First-principles data

compound, system, theory, remark, result
gas-phase reaction HfCpCl3 + Si(NH2)(OSiH3)3 → Hf(NH2)CpCl2 + SiCl(OSiH3)3, second reactant: a molecular model of an amino group on oxide; surface modeled: silicon oxynitride, PBE0-D3(BJ)//ωB97X-D3(BJ), not checked against measurements, ΔHr(T = 298 K) 55.2 kJ/mol
the gas-phase reaction RhH(CO)4 → Rh(CO)4 + H, -, r2SCAN-D4//PBE0-D3(BJ), not checked against measurements, ΔHr(T = 298 K) 275.2 kJ/mol
the gas-phase abstraction Ta(CH3)3Cl2 + SiH3 → Ta(CH3)3Cl + SiH3Cl, -, r2SCAN-D4//ωB97X-D3(BJ), the same calculation in ωB97M-V missed its lab check on transition metals' reaction enthalpies; strong spin-orbit coupling is left out, ΔHr(T = 298 K) -13.2 kJ/mol
reaction of MoO₂Br₂ with H₂O₂ to form MoO₂(OOH)Br and HBr in the gas phase, -, ωB97M-V//ωB97X-D3(BJ), this method missed its lab check on transition metals' reaction enthalpies, "ΔHr(T = 298 K) 15.0 kJ/mol; reaction Gibbs free energy (T = 100 °C, p = 1 bar) 19.9 kJ/mol; reaction Gibbs free energy (T = 200 °C, p = 1 bar) 21.0 kJ/mol; reaction Gibbs free energy (T = 300 °C, p = 1 bar) 21.9 kJ/mol; reaction Gibbs free energy (T = 400 °C, p = 1 bar) 22.7 kJ/mol"
gas-phase reaction WCl5 + Si(OCH3)(OSiH3)3 → W(CH3O)Cl4 + SiCl(OSiH3)3, second reactant: a molecular model of a methoxy group; surface modeled: silica, ωB97M-V//ωB97X-D3(BJ), not checked against measurements; strong spin-orbit coupling is left out, "ΔHr(T = 298 K) -29.9 kJ/mol; reaction Gibbs free energy (T = 100 °C, p = 1 bar) -36.9 kJ/mol; reaction Gibbs free energy (T = 200 °C, p = 1 bar) -38.8 kJ/mol; reaction Gibbs free energy (T = 300 °C, p = 1 bar) -40.7 kJ/mol; reaction Gibbs free energy (T = 400 °C, p = 1 bar) -42.7 kJ/mol"
the gas-phase reaction Ir(cod)Cp → Ir(cod) + Cp, "cod: 1,5-cyclooctadiene", r2SCAN-D4//PBE0-D3(BJ), not checked against measurements, ΔHr(T = 298 K) 451.7 kJ/mol
gas-phase reaction Hf(NEt2)4 → HfH(NEt2)3 + EtN=CHMe, -, ωB97M(2)//PBE0-D3(BJ), not checked against measurements, 298 K reaction enthalpy 165.5 kJ/mol
gas-phase reaction Ta(NEt2)5 → Ta(NHEt)(NEt2)4 + C2H4, -, ωB97M-V//PBE0-D3(BJ), not checked against measurements, "298 K reaction enthalpy 65.1 kJ/mol; reaction Gibbs energy, ΔrG, at T = 298 K and p = 1 bar 10 kJ/mol; reaction Gibbs energy, ΔrG, at T = 500 K and p = 1 bar -27 kJ/mol; reaction Gibbs energy, ΔrG, at T = 700 K and p = 1 bar -63 kJ/mol"
gas-phase reaction ZnMe(NEt2) → ZnHMe + EtN=CHMe, -, r2SCAN-D4//PBE0-D3(BJ), not checked against measurements, 298 K reaction enthalpy 98.5 kJ/mol
gas-phase reaction WF5 + SiH4 → WHF4 + SiH3F, -, CCSD(T)//PBE0-D3(BJ), not checked against measurements, 298 K reaction enthalpy -31.5 kJ/mol
the gas-phase reaction Ta(NEtMe)5 → Ta(NHMe)(NEtMe)4 + C2H4, -, r2SCAN-D4//PBE0-D3(BJ), not checked against measurements, 298 K reaction enthalpy 72.9 kJ/mol
gas-phase reaction PH2(NEtMe) → PH3 + MeN=CHMe, -, CCSD(T)//PBE0-D3(BJ), not checked against measurements, 298 K reaction enthalpy 55.5 kJ/mol
the gas-phase abstraction ZrCl4 + CH3 → ZrCl3 + CH3Cl, -, PW6B95-D3(BJ)//ωB97X-D3(BJ), the same calculation in ωB97M-V missed its lab check on transition metals' reaction enthalpies, ΔHr(T = 298 K) 121.2 kJ/mol
"AlH(CH₃)₂ + Si₂H₆ → AlH(SiH₃)(CH₃) + SiH₃CH₃ (silylation, gas phase)", -, ωB97M-V//ωB97X-D3(BJ), not checked against measurements, "ΔHr(T = 298 K) 3.3 kJ/mol; reaction Gibbs free energy (T = 100 °C, p = 1 bar) 0.0 kJ/mol; reaction Gibbs free energy (T = 200 °C, p = 1 bar) -0.8 kJ/mol; reaction Gibbs free energy (T = 300 °C, p = 1 bar) -1.5 kJ/mol; reaction Gibbs free energy (T = 400 °C, p = 1 bar) -2.2 kJ/mol"
the gas-phase reaction SiCl3N(CH3)2 → SiCl3NCH3 + CH3, -, CCSD(T)//PBE0-D3(BJ), -, ΔHr(T = 298 K) 366.3 kJ/mol
gas-phase reaction Si(nPr)Cl3 + HF → Si(nPr)FCl2 + HCl, -, r2SCAN-D4//PBE0-D3(BJ), -, 298 K reaction enthalpy -51.0 kJ/mol
metathesis reaction ZrF₄ + SiH₂Cl₂ → ZrClF₃ + SiH₂ClF in the gas phase, -, PBE0-D3(BJ)//ωB97X-D3(BJ), not checked against measurements, ΔHr(T = 298 K) -18.6 kJ/mol
the gas-phase silylation Co(acac)2 + SiH4 → Co(SiH3)(acac) + Hacac, "Hacac: acetylacetone (enol), acac: acetylacetonate", PW6B95-D3(BJ)//ωB97X-D3(BJ), not checked against measurements, ΔHr(T = 298 K) 173.1 kJ/mol
gas-phase reaction Nb(NEt2)5 → NbH(NEt2)4 + EtN=CHMe, -, PBE0-D3(BJ), not checked against measurements, "298 K reaction enthalpy 111.8 kJ/mol; reaction entropy change at 298 K, 1 bar 232 J/(mol K)"
gas-phase protolysis Ru(EtCp)(dmpd) + HCl → Ru(EtCp)Cl + Hdmpd, "Hdmpd: 2,4-dimethyl-1,3-pentadiene, dmpd: 2,4-dimethylpentadienyl", PBE0-D3(BJ)//ωB97X-D3(BJ), the same calculation in ωB97M-V missed its lab check on transition metals' reaction enthalpies, ΔHr(T = 298 K) 110.5 kJ/mol
gas-phase oxidative addition WCp2 + SiH4 → WH(SiH3)Cp2, -, PBE0-D3(BJ)//ωB97X-D3(BJ), the same calculation in ωB97M-V missed its lab check on transition metals' reaction enthalpies; strong spin-orbit coupling is left out, ΔHr(T = 298 K) -194.8 kJ/mol
"SiH₂Cl₂ + Si₂H₆ → SiH₃SiH₂Cl + SiH₃Cl (silylation, gas phase)", -, ωB97M-V//ωB97X-D3(BJ), not checked against measurements, "ΔHr(T = 298 K) 8.7 kJ/mol; reaction Gibbs free energy (T = 100 °C, p = 1 bar) 4.6 kJ/mol; reaction Gibbs free energy (T = 200 °C, p = 1 bar) 3.8 kJ/mol; reaction Gibbs free energy (T = 300 °C, p = 1 bar) 3.0 kJ/mol; reaction Gibbs free energy (T = 400 °C, p = 1 bar) 2.2 kJ/mol"
reaction of B(CH₃)₃ with HCOOH to form B(CH₃)₂(OCHO) and CH₄ in the gas phase, -, PW6B95-D3(BJ)//ωB97X-D3(BJ), -, ΔHr(T = 298 K) -113.7 kJ/mol
the gas-phase ligand exchange Ru(Me-amd)2(CO)2 + AlH3 → RuH(Me-amd)(CO)2 + AlH2(Me-amd), "Me-amd: N,N'-dimethylacetamidinate", PW6B95-D3(BJ)//ωB97X-D3(BJ) (ωB97X-V for some structures), not checked against measurements, ΔHr(T = 298 K) -135.8 kJ/mol
gas-phase reaction SnH3(iBu) → SnH4 + Me2C=CH2, -, CCSD(T)//PBE0-D3(BJ), not checked against measurements, 298 K reaction enthalpy 87.3 kJ/mol
reaction of SiH(CH₃)₃ with HCl to form SiHCl(CH₃)₂ and CH₄ in the gas phase, -, PBE0-D3(BJ)//ωB97X-D3(BJ), -, ΔHr(T = 298 K) -107.1 kJ/mol
insertion channel of the gas-phase SiF₂ + In(CH₃)₃ reaction leading to In(SiF₂CH₃)(CH₃)₂, -, CCSD(T)//ωB97X-D3(BJ), -, ΔHr(T = 298 K) -174.6 kJ/mol
gas-phase reaction Zn(N(CH3)2)(C2H5) → Zn(C2H5) + N(CH3)2, -, PBE0-D3(BJ), not checked against measurements, ΔHr(T = 298 K) 267.3 kJ/mol; ΔS at 298 K and 1 bar 167 J/(mol K)
the gas-phase reaction Al(CH3)ClI → AlCl + CH3I, -, r2SCAN-D4//PBE0-D3(BJ), not checked against measurements, ΔHr(T = 298 K) 281.2 kJ/mol
gas-phase reaction GaMe2(NiPr2) → GaHMe2 + iPrN=CMe2, -, r2SCAN-D4//PBE0-D3(BJ), not checked against measurements, 298 K reaction enthalpy 110.4 kJ/mol
gas-phase reaction between MoO₂F₂ and SiH₄ yielding the addition product MoO(SiH₃)(OH)F₂, -, PW6B95-D3(BJ)//ωB97X-D3(BJ), not checked against measurements, ΔHr(T = 298 K) 42.2 kJ/mol
gas-phase reaction BH2I → BH2 + I, -, ωB97M(2)//PBE0-D3(BJ), not checked against measurements, ΔHr(T = 298 K) 362.0 kJ/mol